With RPBE-D3//r2SCAN+rVV10, we obtain for DMA on the clean NiO(100) surface (intact molecule, surface coverage 0.73 nm^-2) (remark: not checked against measurements; no Hubbard U) an adsorbate binding energy Eb (more negative = stronger binding) of -1.23 eV.

Calculations on interstitial O near the interface of amorphous ZrO2 on amorphous Al2O3 (0.2 Å into the amorphous Al2O3 from interface 2, bonded to 1 Al + 1 O + 2 Zr at charge 0, bonded to 2 Al + 1 Zr at charge -2) with HISS (remark: one site in one model; the defect moves or rebonds away from this site; not converged with the cell's size; its depth differs with its charge; the same calculation in HSE06 missed its lab check) yield a defect level (0/-2) above EV of a-ZrO2 of 2.51 eV.

With r2SCAN with a full core hole, we obtain for an O atom (of a hydroxyl; neighbours In at 2.27 Å (which has 5 O), In at 2.39 Å (6 O), In at 2.43 Å (6 O); H at 0.976 Å; 0.98 Å from the defect) at interstitial H (charge +1; as a hydroxyl; nearest metals In at 2.4 Å, In at 2.5 Å, In at 2.6 Å, In at 2.8 Å and In at 3.3 Å) in amorphous In-Zn oxide (In:Zn = 5:1) (1 eV broadening, energy scale calibrated to ZnO's measured peak) (remark: not checked against measurements; a learned potential made the glass) an absolute height of the 1st of 2 peaks in the oxygen K-edge absorption spectrum of 1.15 Mb and an O K-edge XANES peak height (absolute cross section, 2nd of 2 peaks) of 0.97 Mb.

Calculations on vacancy-mediated zinc diffusion in hexagonal niobium disilicide in P6222 (substituting for Si, as a complex with a vacant Si site) with r²SCAN (remark: not checked against measurements) yield a solute–vacancy binding energy (positive = attractive) of 0.02 eV.

Calculations on the Ti_Si–P_C center in 4H-silicon carbide in P63mc (4H polytype, charge +1, on the C site with 4 Si at 1.89 Å and the Si site with 4 C at 1.88 to 1.89 Å, atom: Ti with 4 C at 1.98 to 2.31 Å, 1 P at 2.39 Å and 3 Si at 2.64 Å, part of the defect) with PBEsol ΔSCF on r2SCAN geometries (remark: such values missed their lab check, which had only other elements) yield a Ti 2p XPS chemical shift vs. Ti on the Si site (q = 0) of 0.03 eV.

With r²SCAN, we obtain for polar orthorhombic (Pca21) HfO2 with Y on 6.25% of the cation sites and Nb on 6.25% of the cation sites ((001) film at 0% biaxial strain, one quasi-random Hf28Y2Nb2O64 cell, uniform polarization reversal with the polar and spacer layers swapping roles) (remark: not checked against measurements) an E_reversed − E_initial (dopants fixed in place) of -1.5 meV per formula unit and a spontaneous polarization Ps (half the switched charge along c) of 51.5 μC/cm².

With rev-vdW-DF2, we obtain for the reaction Ir(CH2CHCHCH2)(Cp)* → Ir(CH2CHCCH2)(Cp)* + H* on Ir(111) precovered with 7.4 O per nm² (1.61 nm² surface supercell) (remark: this method missed its lab check on clean surfaces' barriers) an activation barrier relative to the adsorbed reactant of 0.53 eV and a coverage-induced shift of the transition-state energy from its clean-surface value, both relative to the gas phase of 0.14 eV.

With r²SCAN, we obtain for sulfur trapped by the tungsten vacancy in tetragonal tungsten disilicide in I4/mmm (S coordinated by 5 Si) a S LVM energy (lowest of 3 modes, fixed host) of 25 meV, a second-lowest of the three local vibrational mode energies of S (host atoms fixed) of 25 meV and a ħω_max of the three S modes (fixed host) of 56 meV.

With rev-vdW-DF2, we obtain for the saddle point for O migration into the Sc-terminated (010) surface of ScSi (axes c < a < b, 1.7 O atoms/nm², between its most stable site up to 2.15 Å deep and that 2.15 to 4.3 Å deep) (remark: run without spin, though it may be magnetic) a maximum host-atom displacement of 0.33 Å and a host deformation energy of 0.47 eV.

Calculations on the Si_i–Sb_Si center in diamond cubic silicon in Fd-3m (spin magnetic moments of 0 and 1 μB in charge states +1 and 0, respectively, metastable in charge state +1) with HISS (remark: it has rearranged away from the named sites; such values missed their lab check) yield a vertical emission energy for recombination of a conduction band electron with the defect in charge state +1 of 1.07 eV, an optical ionization energy (vertical) for electron detrapping from charge 0 of 1.16 eV, a vertical emission energy for radiative capture of a hole by the defect in charge state 0 of 0.26 eV and an E_opt (vertical), hole photoionization to the valence band from charge +1 of 0.35 eV.

With r²SCAN, we obtain for an O atom (bonded to 1 In, 1 Ga and 2 Zn at 2.01 to 2.13 Å) in amorphous indium gallium zinc oxide with an atomic ratio of In:Ga:Zn = 5:1:6 (quenched structure 5, no defects) (remark: such values missed their lab check; a learned potential made the glass) an oxygen-17 quadrupolar coupling C_Q of -1.84 MHz and a η (EFG) of 0.37.

Calculations on the gas-phase dissociative electron attachment e⁻ + BMe2(dmp) → BMe2 + dmp⁻ (dmp: 3-dimethylaminopropyl) with PBE0-D3(BJ)//ωB97X-D3(BJ) (remark: not checked against measurements) yield a thermodynamic energy threshold E_thr at 0 K of 4.85 eV.

With HSE06 on r2SCAN geometries, we obtain for an In atom (neighbours O at 2.06, 2.13, 2.16 and 2.20 Å; H at 1.85 Å; nearest metal Zn at 3.10 Å; 1.85 Å from the defect) at an O vacancy holding one H (charge -1; as H on metal; the missing O was bonded to 4 In; nearest metals In at 1.8 Å, In at 1.9 Å, In at 2.1 Å, In at 2.8 Å and Ga at 3.7 Å) in amorphous indium gallium zinc oxide with an atomic ratio of In:Ga:Zn = 5:1:3 (remark: such values missed their lab check, which had only other elements; a learned potential made the glass; it may ionize in a larger cell; metals trap two of the electrons, and in HSE06 such forms are almost never as stable as charge +1) a QCC C_Q for In-115 of 150 MHz and a η (EFG) of 0.51.

Calculations on the band of the Zn-O stretch of O bonded to Mo and Zn (2 modes per cell) at the reacting site after the step O-H* + MoO2Cl2 → O-MoO2Cl* + HCl on hydroxylated (0001)-oriented wurtzite ZnO surface with 5.6 × 10¹⁴ bridging OH/cm² (1.1 nm² supercell) with r2SCAN+rVV10 (remark: not checked against measurements; the slab has an unscreened polarization field; the product may have lower forms) yield an infrared intensity per cell for polarization perpendicular to the surface of 17 km/mol.

With ωB97M-V//ωB97X-D3(BJ), we obtain for gaseous YH(NEtMe)2 (name: bis(ethylmethylamido)hydridoyttrium) an Y 5s character of the excess-electron orbital in the relaxed anion of 37 %, an Y 4d character of the excess-electron orbital in the relaxed anion of 25 %, a H 1s character of the excess-electron orbital in the relaxed anion of 4 %, a proportion of the additional electron's orbital in the relaxed negative ion not described by the free atoms' occupied shells of 30 % and an RMS radius of the excess-electron orbital in the relaxed anion of 2.7 Å.

With DD-r2SCAN, we obtain for the Al_Si–Al_Si center in sinoite (disilicon dinitride oxide) (charge-state-specific ground-state geometry) (remark: not checked against measurements) an acceptor level (-/0) above Ev of 1.60 eV, a pressure dependence of the (0/-1) level above EV, d(ET − EV)/dP of 11 meV/GPa and a shift per unit pressure of the (0/-1) trap depth measured from the conduction band edge, EC − ET of 52 meV/GPa.

With r2SCAN+rVV10, we obtain for the band of the Zr-O stretch of O bonded to Hf and Zr (mixed with the antisymmetric Zr-O stretch of O bonded to Hf and three Zr; the lower in wavenumber of 2 such; one mode per cell) at the reacting site after the step O-H* + O-HfCl3* → (O)2HfCl2* + HCl (earlier: HfCl4 binds at O-H and loses Cl as HCl) on hydroxylated monoclinic ZrO2(-111), with 4.5 bridging OH per nm² (1.3 nm² cell) (remark: not checked against measurements; the product may have lower forms; less sure, as it couples to atoms that were held) an infrared intensity per cell for polarization perpendicular to the surface of 8.1 km/mol.

With r²SCAN, we obtain for β-phase Ga2O3 (C2/m) at a doping level of 3.2×10²¹ cm⁻³ (As substituting for 8.33% of the Ga atoms) (uncharged dopants in a regular array, each next to 6 oxygen atoms, r2SCAN lattice as before doping, mirror-only site symmetry, SOC ignored) (remark: not checked against measurements) a CB velocity ratio (doped/undoped, corrected for zone folding, at the EF expected for 1 e⁻ per dopant) of 0.94, a spectral weight retained by the unfolded CB at the energy that one electron per dopant would fill it to of 79 %, a proportion of conduction-band wavefunction weight on As sites at EF assuming one electron per dopant of 4.2 % and a wavefunction weight of the undoped conduction band on the replaced atom, at the nominal Fermi level for one electron per impurity atom of 4.0 %.

Calculations on outward diffusion of O at the Co/Si-terminated CoSi(100) surface (the most weakly bound atom of an adsorbed layer of 5.1 O atoms/nm² (4 per cell), with the others left on the surface, from its most stable site 2.15 to 4.3 Å deep to that up to 2.15 Å deep) with rev-vdW-DF2 (remark: not checked against measurements; magnetic, but relaxed without spin; not the effective barrier, as the route passes a lower minimum that would trap the atom) yield an energy of the saddle point relative to the starting site, without zero-point energy of 0.91 eV.

Calculations on gaseous Hf(OMe)4(py) (name: tetramethoxo(pyridine)hafnium) with ωB97X-D3(BJ) yield a Hirshfeld charge q(Hf) of 0.78 e, an algebraically smallest sum of Hirshfeld atomic charges over one CH₃O ligand of -0.26 e, a highest net Hirshfeld charge of any OCH3 ligand of -0.23 e and a Hirshfeld fragment charge, pyridine of 0.23 e.

With HSE06 on r2SCAN geometries, we obtain for an O atom (bonded to 4 In at 2.14 to 2.25 Å) in non-crystalline In-Ga oxide of metal composition In:Ga = 3:1 (quenched structure 5, no defects) (remark: such values missed their lab check; a learned potential made the glass) an oxygen-17 quadrupolar coupling C_Q of -1.57 MHz.

Calculations on ML ZrOF2 (structure type: NbOI2) (lowest form kept from a search in a 1×2 cell, on the polar form's lattice, space group Pmma) with r2SCAN+rVV10 (remark: not checked against measurements; it has no polar well; only roughly relaxed, and may have returned to the polar or another known form) yield an E_tot − E_tot(polar) of -165.00 meV per 8-atom cell, an unsigned electrostatic potential step across it of 0.00 V and a separation of the two outermost atomic planes of 3.57 Å.

With PBEsol on HSE06 geometries, we obtain for the Zr_La–F_O center in hexagonal lanthanum(III) oxide (charge -1, spin 1/2, on the O site with 6 La at a mean 2.73 Å, about C1 symmetry, nucleus: Zr with 5 O at 2.05 to 2.20 Å, part of the defect, 4.22 Å from the atom with the most spin) (remark: the cell is far too small for this state; the isotropic part is numerically unsure by about 3 MHz; the isotropic part lacks core polarization) an a_iso(⁹¹Zr) of 1.64 MHz.

With HISS, we obtain for Pd_Ge in diamond-cubic germanium in Fd-3m (spin state with total moment 1 μB for defect charge -1 and 0 μB for defect charge -2) (remark: the spin is unsure; this method missed its lab check) a double acceptor level (2-/-) above Ev of 0.82 eV and a double acceptor level (2-/-) below Ec of 0.25 eV.